When CaMg2CdSe4 (space group Fmmm) is calculated with r²SCAN, the calculated band-gap energy is 1.66 eV. When Ru₂CoNi₂Al₃ (space group #160) is calculated with HSEsol, the calculated band-gap energy is 0.00 eV. We ran LDA on NiRhPdGa (space group #216) ((001) biaxial strain, ε = -1%) and found that its magnetization M is 0.16 μ_B/atom. We ran HSE on europium hydride chloride (EuHCl) (space group #129) (uniaxially strained by -0.5% along [110]) and found that its magnetization M is 2.33 μ_B/atom.